* amorphous oxide with a metal composition of In:Ga:Zn = 1:1:2, O atom (bonded to 1 In, 1 Ga and 2 Zn; 2.49 Å from the defect) at interstitial H (charge -1; as a hydroxyl; nearest metals Zn at 2.3 Å, Zn at 2.4 Å, In at 2.5 Å, Ga at 2.6 Å and Ga at 2.8 Å): LAK on r2SCAN geometries (remark: such values missed their lab check; a learned potential made the glass; it may ionize in a larger cell; metals trap two of the electrons, and in HSE06 such forms are almost never as stable as charge +1) nuclear quadrupole coupling constant C_Q of ¹⁷O 2.62 MHz
* gas-phase protolysis CoCp(CO)2 + N2H4 → Co(NH2NH)(CO)2 + CpH: r2SCAN-D4//ωB97X-D3(BJ) (remark: the same calculation in ωB97M-V missed its lab check on transition metals' reaction enthalpies) molar reaction enthalpy Δ_rH at T = 298 K 100.9 kJ mol⁻¹
* hexagonal wurtzite GaN having Zn on 6.25% of its cation sites and compensating vacancies on 2.08% of its N sites, zero stress, single Ga45Zn3N47 SQS, monodomain state: GGA-PBEsol (remark: not checked against measurements) elastic stiffness constant C11 316 GPa, elastic stiffness constant C12 122 GPa, elastic stiffness constant C13 89 GPa, elastic stiffness constant C33 352 GPa, elastic stiffness constant C44 83 GPa
* dried amorphous SiO2, with strained, exposed Si and 1.4 free OH per nm², C atom (bonded to 2 H and 2 C) of intact adsorbed Si(nPr)(OMe)3, coverage 0.69 per nm²: HSE06 ΔSCF on r2SCAN+rVV10 geometries (remark: not checked against measurements; one small patch, and a learned potential made the glass; the surface is metastable, as it has a lower form) core-level C 1s binding-energy shift (relative to C bonded to 2 H and 2 C in gaseous Si(nPr)(OMe)3) 0.72 eV
* hydrogenated amorphous silicon carbonitride (SiCN:H) with 39% H (modelled as Si36N22C28H54), reaction Si-H + HBr → Si-Br + H2 of one molecule with one Si-H bond, at one 1.49 Å bond picked as typical, with the attacked Si bonded to 2 H and 2 C, and the leaving H to 1 Si, with the molecule beside it, before it reacts: r2SCAN+rVV10 (remark: the glass is a bond-switching model) r(Si_attacked–H_leaving) 1.51 Å, distance between the attacked Si and the Br of the molecule 4.13 Å, d(Br_molecule–H_transferred) 1.44 Å, distance between the leaving H and the transferred H 1.70 Å
* Al3Sc (space group Pm-3m), free-standing 4.01 nm thick (111) film, 17 atomic layers: r²SCAN (remark: this method missed its lab check on elements' work functions) work function 4.38 eV
* diamond cubic silicon, arsenic–nitrogen defect pair (As_Si–N_i), charge +1, spin 1/2, about C1 symmetry, nucleus: Si with 4 Si at 2.33 to 2.36 Å, 3.72 Å from the atom with the most spin, the higher in isotropic coupling's size of 2 such: HSE06 (remark: this charge is never the stable one; the isotropic part lacks core polarization) smallest-magnitude principal value of the ²⁹Si hyperfine tensor -21.5 MHz, ²⁹Si hyperfine parameter A_2 (principal values ordered by magnitude) -22.3 MHz, ²⁹Si principal hyperfine coupling constant of largest magnitude -32.5 MHz
* reaction [RuOF4(HF)] + HF ⇌ [RuF6(H2O)] in aqueous solution: ωB97M-V/C-PCM//B3LYP-D4 with no outer waters (remark: not checked against measurements, and ωB97M-V/SMD's mean absolute error on binding constants is 8.1 log units) log_10 K (25 °C) -27.7
* gas-phase dipolar dissociation e⁻ + Nb(SiH3)F4 → NbF4⁻ + SiH3⁺ + e⁻: ωB97M-V//ωB97X-D3(BJ) (remark: not checked against measurements) minimum energy thermochemically required for the reaction at 0 K 8.07 eV
* SiH4* on Cl-precovered Mo(110), 5.3 Cl nm⁻², supercell area of 1.12 nm²: rev-vdW-DF2 (remark: the layer rearranges into a higher form than its reference, and a lower one may exist; it may split as it lands) shortest interfacial Si–Mo bond, adsorbate Si to surface Mo 2.50 Å, shortest interfacial H–Mo bond, adsorbate H to surface Mo 1.82 Å, r_max(Si–H), adsorbate-internal bonds 1.74 Å
* amorphous oxide with a metal composition of In:Ga:Zn = 5:1:3, H atom (neighbours In at 1.81 Å (which has 5 O), In at 2.29 Å (5 O), In at 2.42 Å (5 O); nearest O at 2.44 and 2.63 Å) at interstitial H (charge -1; as H on metal; nearest metals In at 1.8 Å, In at 2.3 Å, In at 2.4 Å, Zn at 2.7 Å and In at 3.4 Å): LAK on r2SCAN geometries (remark: such values missed their lab check, which had only other elements; a learned potential made the glass; usually not the lowest form at this charge; includes a lasting rearrangement of the glass) C_Q (e²qQ/h) of ²H 0.050 MHz, quadrupolar asymmetry parameter η_Q 0.38
* indium-doped tetragonal HfO2 (space group P42/nmc) with In on 6.25% of its cation sites and compensating vacancies on 1.56% of its O sites, Hf30In2O63 SQS supercell, one configuration, matched to the polar phase's (111) plane at +2% biaxial strain, own lowest-energy orientation: GGA-PBEsol (remark: the same calculation in r2SCAN+rVV10 missed its lab check; the tetragonal cell is distorted, and is tetragonal only on average) mean static relative permittivity at constant strain 32.7, clamped static out-of-plane κ for a fourfold axis about 55° to the film normal 28.8, ε_min^S (static, smallest principal value) 20.3, intermediate principal static dielectric constant at constant strain 34.5, maximum principal static dielectric constant, strain-clamped 43.3
* SiHCl3(ads) → SiHCl2(ads) + Cl(ads) on Si-terminated Mo3Si(110): harmonic transition-state theory on rev-vdW-DF2 (remark: this method missed its lab check on barriers; DFT didn't follow the whole path) log₁₀ of the forward rate constant k_f (s⁻¹) at 200 °C 11.9, log₁₀ of the forward rate constant k_f (s⁻¹) at 300 °C 12.0, log₁₀ of the forward rate constant k_f (s⁻¹) at 400 °C 12.0, log10 of the site-normalized backward rate constant in s⁻¹ at unit coverages, 300 °C 3.7, base-10 logarithm of the reactive sticking coefficient at 300 °C -0.3
* fluorinated monoclinic HfO2(001), with 7.6 bridging F per nm², recoil ejection of F from the surface, kick 25° from the outward normal at a random open azimuth to the F atom, which has 2 F-Hf bonds to the surface and is outermost, 1.06 nm² cell at 0 K: r2SCAN+rVV10 on r2SCAN geometries (remark: not checked against measurements) energy cost of removing a neutral fluorine atom with all atomic positions fixed 7.41 eV
* Cu2O(100) with 5.6 bridging OH per 100 Å² (model for the native oxide on copper), reaction Ru(tmm)(CO)3 → Ru(tmm)(CO)2* + CO (Ru(tmm)(CO)3 = tricarbonyl(trimethylenemethane)ruthenium) at a full inhibitor layer of aniline (bound by aniline + OH* → C6H6N* + H2O; 4.2 per nm²), less one molecule per cell,, 1.43 nm² surface unit cell, gas-phase pressure of 10 Pa: transition-state theory on rev-vdW-DF2//r2SCAN+rVV10 (remark: not checked against measurements; from a constrained structure, not a true saddle; with estimated vibrations) common logarithm of the net per-site reaction rate in s⁻¹ at 150 °C, competition from other reactions ignored -18.9, common logarithm of the net per-site reaction rate in s⁻¹ at 250 °C, competition from other reactions ignored -15.6, common logarithm of the net per-site reaction rate in s⁻¹ at 350 °C, competition from other reactions ignored -13.3
* niobium silicide Nb3Si (space group #82), structure optimized with r2SCAN: HSE06 (ρ₀λ)_a, constant mean free path 33.9 ×10⁻¹⁶ Ω m², resistivity–mean free path product for transport along c, constant-λ approximation 63.1 ×10⁻¹⁶ Ω m², ρ·λ (constant-MFP model, with ρ taken as 3/Tr σ) 40.1 ×10⁻¹⁶ Ω m²
* organosilicate glass (SiCOH) with 25% of the bridging O atoms replaced by CH2 (Si32C16O48H32 supercell), reaction Si-O + HBr → Si-Br + H-O of one molecule with one Si-O bond, for one representative 1.62 Å Si–O bond, attacked Si coordinated by 4 O, leaving O by 2 Si, Si–O–Si angle 144°: PBE0-D3(BJ) on r2SCAN+rVV10 geometries (remark: the same calculation in r2SCAN+rVV10 missed its lab check on reaction energies; the glass is a bond-switching model; the attacked bond doesn't fully break) energy of the product minus that of the free molecule plus the empty glass 0.82 eV
* the aqueous cleavage of the Si-N bond of Si(NH2)2(OH)-NHSiH3 (a cluster model of silicon nitride) by two HF, 3 further explicit waters, etchant at 1 mol/L, its parts already together, associative path: ωB97M-V/C-PCM//B3LYP-D4 (remark: this method missed its lab check) ΔG(INT3, adduct) vs. separated reactants at 25 °C -97.8 kJ mol⁻¹, Gibbs free energy change from the separated reactants to the fourth intermediate (an adduct) at 25 °C -55.8 kJ mol⁻¹, TS5 Gibbs free energy w.r.t. reactants at infinite separation (H transfer, 25 °C) -54.8 kJ mol⁻¹, Gibbs free energy of the fifth intermediate (adduct) relative to the separated reactants at 25 °C -58.8 kJ mol⁻¹, G_rel of the 6th TS (Si–N bond scission, T = 25 °C, zero at separated reactants) -50.0 kJ mol⁻¹, product-complex free energy at 25 °C, referenced to the free reactants -125.8 kJ mol⁻¹
* TiN (100), bare, reaction [C5H9O2]* + MoCl5 → Cl* + [C5H9O2]MoCl4* at a full inhibitor layer of pivalic acid (bound by tBuCOOH → C5H9O2* + ½ H2; 3.9 per nm²), surface cell area 1.78 nm²: rev-vdW-DF2//r2SCAN+rVV10 (remark: not checked against measurements; from a constrained structure, not a true saddle; the reference layer relaxed to a lower form) transition-state energy referenced to the reactants at infinite separation 2.74 eV
* gas-phase dissociation RhCp(C2H4)(CO)⁺ → RhCp(C2H4) + CO⁺: ωB97M-V//ωB97X-D3(BJ) (remark: not checked against measurements) 0 K dissociation energy 9.11 eV
* solid Au(C9H18N2)(hmds) (C9H18N2 has SMILES CC(C)N1[C-]=[N+](C(C)C)CC1), molecular crystal, SG C2/c, 2 f.u./primitive cell: rev-vdW-DF2 (remark: this method missed its lab check on differences between like compounds; this functional's sublimation energies depend on the pseudopotentials) sublimation energy excluding zero-point and thermal contributions 149.1 kJ mol⁻¹, ΔH_sub(298 K) estimated as ΔE_static − 2RT 144.2 kJ mol⁻¹, ΔE (crystal → unrelaxed gas-phase molecules) 158.4 kJ mol⁻¹, molecular relaxation energy (gas-phase minimum minus isolated molecule at its crystal geometry) -9.3 kJ mol⁻¹
* otherwise H-covered Ge0.875Sn0.125(001)-2×1, strained to the lattice of Ge (−1.9%), reaction Ge2H6(g) → GeH3* + GeH3* (dissociative adsorption) at the two atoms of one dimer (bare Ge and bare Ge), 2.56 nm² cell: rev-vdW-DF2//r2SCAN+rVV10 (remark: not checked against measurements; one random arrangement of the alloy) E_ads before reaction (negative = bound) -0.47 eV, E_rxn (product vs. separated reactants) -1.62 eV
* gas-phase dissociative ionization e⁻ + InMe2(NC4H8) → InMe(NC4H8)⁺ + CH3 + 2 e⁻, ligand: pyrrolidino: PBE0-D3(BJ)//ωB97X-D3(BJ) (remark: not checked against measurements) minimum energy thermochemically required for the reaction at 0 K 8.63 eV
* gas-phase reaction BH2(NHtBu) → BH2(NH2) + Me2C=CH2: transition-state theory on CCSD(T)//PBE0-D3(BJ) (remark: not checked against measurements) base-10 logarithm of the high-pressure limiting rate constant (in s⁻¹) at 200 °C -23.7, base-10 logarithm of the high-pressure limiting rate constant (in s⁻¹) at 300 °C -16.9, base-10 logarithm of the high-pressure limiting rate constant (in s⁻¹) at 400 °C -12.2
* bare Ru(0001), reaction [C2H5S]* + Hf(NMe2)4 → NMe2* + [C2H5S]Hf(NMe2)3 (Hf(NMe2)4 = tetrakis(dimethylamido)hafnium) at a full inhibitor layer of ethanethiol (bound by EtSH → C2H5S* + ½ H2; 6.3 per nm²), 1.57 nm² cell, gas at 10 Pa: transition-state theory on r2SCAN+rVV10 (remark: not checked against measurements; an inhibitor lifts off the surface, over an unknown barrier; from a constrained structure, not a true saddle; the final products' energy is unknown; with estimated vibrations) common logarithm of the net per-site reaction rate in s⁻¹ at 150 °C, competition from other reactions ignored -55.0, common logarithm of the net per-site reaction rate in s⁻¹ at 250 °C, competition from other reactions ignored -45.8, common logarithm of the net per-site reaction rate in s⁻¹ at 350 °C, competition from other reactions ignored -39.5
* reactant complex of the gas-phase oxidative addition Ru(cymene) + SiH2Cl2 → RuH(SiHCl2)(cymene), triplet; cymene: p-cymene: r2SCAN-D4//ωB97X-D3(BJ) (ωB97X-V for some structures) (remark: not checked against measurements) enthalpy relative to the separated reactants at 298 K -18.6 kJ mol⁻¹
* amorphous InGaZnO4, O atom (neighbours Ga at 1.91 Å (which has 5 O), In at 2.06 Å (5 O), In at 2.12 Å (3 O); 3.34 Å from the defect) at an O vacancy holding one H (charge 0; as H on metal; the missing O was bonded to 2 In and 1 Zn; nearest metals In at 1.9 Å, In at 2.2 Å, Zn at 2.4 Å, Ga at 3.4 Å and Ga at 3.6 Å): LAK on r2SCAN geometries (remark: a learned potential made the glass; it may ionize in a larger cell; this form is never the stable one in HSE06) s-projected atomic spin population (PAW sphere) 0.009 electrons, p-orbital spin population in the atom's PAW sphere 0.043 electrons
* SiHF3* → SiF3* + H* on Si/Ti-terminated Ti5Si3(0001): harmonic transition-state theory on rev-vdW-DF2 (remark: this method missed its lab check on barriers; the program warned about an electronic state; the barrier may be too low, as DFT didn't follow the whole path; it probably has a faster way to split) log₁₀ of the forward rate constant k_f (s⁻¹) at 200 °C 10.5, log₁₀ of the forward rate constant k_f (s⁻¹) at 300 °C 11.0, log₁₀ of the forward rate constant k_f (s⁻¹) at 400 °C 11.4, log10 of the site-normalized backward rate constant in s⁻¹ at unit coverages, 300 °C 1.3, base-10 logarithm of the reactive sticking coefficient at 300 °C 0.0
* second transition state in the aqueous cleavage of the Si-Si bond of Si(SiH3)3-SiH3 (a cluster model of silicon) by HF, 3 further explicit waters, etchant at 1 mol/L, associative path; at this point: Si-Si breaks and 2 H transfers: B3LYP-D4/C-PCM r(Si–Si_leaving) 3.554 Å, abs(ν_imag) 88 1/cm
* Y-for-Hf substitution at the (100)-plane 180° ferroelectric domain wall in o-phase (Pca2_1) Hf0.5Zr0.5O2, tetragonal pattern continued through the wall, zero offset of the polar layers, cation order of alternating c planes, one defect (q = -1) per 51 Å² of wall, located at (0, 0, 0) in the cell of the nonpolar parent: LDA on r2SCAN+rVV10 geometries (remark: not checked against measurements; the two domains differ here, though by symmetry they shouldn't; uncorrected for its images' field, which can attract the wall) energy difference between the two domains (absolute value) 0.027 eV
* CH2CH(ads) → CH2C(ads) + H(ads) on Si-terminated Mo5Si3(110): rev-vdW-DF2 (remark: the barrier may be too low, as DFT didn't follow the whole path) breaking C-H bond distance at the TS 1.63 Å, absolute value of the transition-state imaginary frequency, frozen slab 850 1/cm, net Bader charge of the adsorbate at the transition state -1.30 e, ZPVE correction to the forward barrier height -0.15 eV
* rhombohedral antimony telluride (space group #166), chlorine at the tellurium position (Cl_Te), at the 3a Wyckoff position with 6 Sb nearest neighbours, average distance 3.17 Å: r2SCAN+rVV10 chlorine Bader net charge at a total defect charge of +1 -0.68 e